Calculated properties

formula; symmetry; system; theory; volume per atom [A^3/atom]
trigonal CaSnF6; P312; 8 GPa; r²SCAN; 12.9
tetragonal LaIrIn5; P4/mmm; -; r²SCAN; 24.2